[HSE06 ΔSCF on r²SCAN geometries] quartz (SiO₂) (space group P3₂21), Hf–H complex (Hf_{Si}–Hᵢ), charge -1, atom: O with 1 Si at 1.63 Å and 1 Hf at 1.99 Å, 2.0 Å from the defect (remark: such values missed their lab check): O 1s core-level shift relative to the perfect crystal = -3.10 eV
[r²SCAN+rVV10//rev-vdW-DF2] Al(N(CH₃)₂)2Cp(ads) on aluminum/cobalt-terminated CoAl(110) (remark: the same calculation in rev-vdW-DF2 missed its lab check on binding energies; the program warned about an electronic state; the slab's lower magnetic state isn't used): harmonic free energy of adsorption at 10 Pa and 200 °C = -2.29 eV, harmonic free energy of adsorption at 10 Pa and 300 °C = -1.93 eV, harmonic free energy of adsorption at 10 Pa and 400 °C = -1.58 eV
[r²SCAN on r²SCAN+rVV10 geometries] hydroxylated monoclinic HfO2(-111), with 2.3 terminal OH and 2.3 bridging OH per nm², surface O atom (bonded to H and Hf, and to Hf of the adsorbate; donating an H bond to I; 0.1 Å above the adsorbate-free surface's top heavy atom) beside the adsorbed product of the step O-H* + HfI4 → O-HfI3* + HI, coverage 0.76 per nm² (remark: the product may have lower forms): O Bader charge (ground state) = -1.29 e, O Bader charge (core-hole state, incl. hole charge) = -0.91 e
[transition-state theory on ωB97M-V//r²SCAN+rVV10] Mo native oxide, modeled as a-MoO₃ with 4.1 OH/nm², MoO2Cl2 adsorbed on a full inhibitor layer of (dimethylamino)trimethylsilane (bound by SiMe3(NMe2) + H* → SiC3H9* + C2H7N; 2.7 per nm²), less one molecule per cell,, 1.46 nm² cell, gas at 10 Pa (remark: not checked against measurements; one patch of a glass that a learned potential made; with estimated vibrations): log10 of the fractional coverage of physisorbed or chemisorbed intact molecules in equilibrium with the gas at 400 °C, not counting reactions = -7.0
[ωB97M-V with measured sublimation enthalpies] reaction Rh(C2H4)2(acac)(g) + 3/4 CH3OH(g) → Rh(s) + 2 C2H4(g) + 3/2 C2H2(g) + 11/4 CO(g) + 7/2 H2(g), acac: acetylacetonate (remark: this method missed its lab check): enthalpy of reaction at 298 K = 5.67 eV
[ωB97M-V without VV10//ωB97X-D3(BJ)] gaseous ZnCl2(NHMe2), name: dichloro(dimethylamine)zinc: total dipole moment = 6.33 D
[PBE0-D3(BJ)//ωB97X-D3(BJ)] the gas-phase dissociative ionization e⁻ + IrH(CO)3 → IrH(CO)2⁺ + CO + 2 e⁻ (remark: not checked against measurements): 0 K thermochemical threshold energy = 10.30 eV
[rev-vdW-DF2//r²SCAN+rVV10] silicon (100) surface, 2×1 dimer reconstruction, with one hydrogen atom on each dimer atom, reaction Si-H* + HfCp2Me2 → Si-Hf(C5H5)2Me* + CH4 (HfCp2Me2 = bis(cyclopentadienyl)dimethylhafnium), 1.18 nm² cell (remark: r2SCAN+rVV10 missed its lab check on barriers): activation barrier from the adsorbed state = 0.87 eV, transition-state energy relative to the separated reactants = 0.36 eV
[r²SCAN-D4//ωB97X-D3(BJ)] gas-phase dissociative electron attachment e⁻ + GeMe(vinyl) → GeMe + C2H3⁻ (remark: not checked against measurements): 0 K thermochemical threshold energy = 2.53 eV
[LAK on r²SCAN geometries] InGaZnO₄ (amorphous, low density, 5.24 g/cm³), O atom (bonded to 2 In and 1 Zn; 3.15 Å from the defect) at interstitial H (charge -1; as H on metal; nearest metals In at 1.9 Å, In at 2.1 Å, Ga at 3.1 Å, Zn at 3.3 Å and Zn at 3.5 Å) (remark: such values missed their lab check; a learned potential made the glass; usually not the lowest form at this charge): C_Q(¹⁷O) = 5.43 MHz
[harmonic transition-state theory on optB88-vdW//rev-vdW-DF2] reaction Mo(CH2CHCH2)Cp(CO)2* + H* → MoCp(CO)2* + CH3CHCH2* on Mo(110) precovered with 11.4 H per nm², 1.75 nm² cell (remark: the same calculation in rev-vdW-DF2 missed its lab check on clean surfaces' barriers; an adsorbed state may be short-lived; the path may rise further; only an estimate, as no saddle converged; may be too fast, as any rise to the separated fragments isn't counted): lg(kf/s⁻¹) at 200 °C, site-normalised, unit coverages = -10.6, lg(kf/s⁻¹) at 300 °C, site-normalised, unit coverages = -6.2, lg(kf/s⁻¹) at 400 °C, site-normalised, unit coverages = -3.0
[HSE06 (relaxed in HSE06)] an interstitial O2 molecule in amorphous In-Ga oxide (In:Ga = 1:5), at a site beside a void where it rests at charge 0 as a triplet O2 molecule, with O bonded to no metal, and O bonded to no metal, Fermi level at the conduction band minimum, against O2 gas (remark: a learned potential made the glass; not checked against measurements, and a related check on crystals missed; without dispersion; one site in one model): formation energy of the defect in the 0 charge state = 1.15 eV, formation energy of the defect in the -1 charge state = 0.25 eV, formation energy of the defect in the -2 charge state = -0.36 eV
[B2GP-PLYP-D3(BJ)//ωB97X-D3(BJ)] gas-phase dissociation SiMe4 → SiMe3 + CH3 (remark: not checked against measurements): energy required to break the bond at T = 0 K = 3.85 eV
[r²SCAN on r²SCAN+rVV10 geometries] Ru(0001)-p(2×2)-O (θ = 1/4, hcp sites), Cl atom (in Cl3Hf; bonded to Hf, and to Ru of the surface; one of 2 alike) of the adsorbed product of the step HfCl4 → HfCl3* + Cl*, coverage 0.99 per nm² (remark: the product may have lower forms): Cl Bader charge (ground state) = -0.58 e, Cl Bader charge (core-hole state, incl. hole charge) = -0.02 e, Bader electrons gained by the adsorbate upon core-hole creation (overestimates the charge transfer) = 0.57
[r²SCAN-D4/SMD//B3LYP-D4] the aqueous oxidation of the Ge-Ge bond of GeH3-GeH3 (a cluster model of germanium) by H2O2, 3 further explicit waters, etchant at 1 mol/L, one-step oxidation (remark: this method missed its lab check): ΔG of the reactant complex vs. separated reactants (25 °C) = 28.8 kJ mol⁻¹, Gibbs energy of the transition state relative to the separated reactants (2 Ge-O bonds form, Ge-Ge breaks, O-O breaks and 4 H transfers, 25 °C) = 113.6 kJ/mol, Gibbs free energy of the product complex relative to the separated reactants at 25 °C = -326.8 kJ mol⁻¹
[RPBE//rev-vdW-DF2] adsorbed CH₃NH₂ on Sc–Si-terminated ScSi(010) (lattice constants ordered c < a < b) (remark: the same calculation in rev-vdW-DF2 missed its lab check; the program warned about an electronic state): E_ads (negative if bound) = -0.66 eV, formation energy taking CH₄(g), NH₃(g) and H₂(g) as reference states = 0.50 eV